gaseous WCl by ωB97M(2)//PBE0-D3(BJ) => energy of the broken-symmetry quartet relative to the sextet 68.7 kJ/mol